Computed values

Ta0.53Ti0.47O2.265 glass | r²SCAN (remark: a learned potential made the glass) | static dielectric constant: 22.827
Zn0.5Ga0.23Sn0.15W0.12O1.505 glass | r²SCAN (remark: a learned potential made the glass) | static dielectric constant: 13.541
Zr0.65Ta0.35O2.175 glass | r²SCAN (remark: a learned potential made the glass) | static dielectric constant: 22.474
Ge0.34Te0.39Se0.27 glass | r²SCAN (remark: a learned potential made the glass) | static dielectric constant: 19.468
amorphous Sn57In43 oxide | r²SCAN (remark: a learned potential made the glass) | static dielectric constant: 14.422
Hf0.73Al0.19Ti0.08O1.905 glass | r²SCAN (remark: a learned potential made the glass) | static dielectric constant: 17.653
Al0.53Sr0.37P0.1O1.415 glass | r²SCAN (remark: a learned potential made the glass) | static dielectric constant: 9.051
amorphous Ge20Se48S32 | r²SCAN (remark: a learned potential made the glass) | static dielectric constant: 7.432
Si0.63Ge0.37O2 glass | r²SCAN (remark: a learned potential made the glass) | static dielectric constant: 4.458
Ge0.28Se0.38S0.34 glass | r²SCAN (remark: a learned potential made the glass) | static dielectric constant: 6.666
Hf0.6Si0.21Al0.19O1.905 glass | r²SCAN (remark: a learned potential made the glass) | static dielectric constant: 13.288
Hf0.42Nb0.18Ta0.1Te0.3O2.14 glass | r²SCAN (remark: a learned potential made the glass) | static dielectric constant: 17.890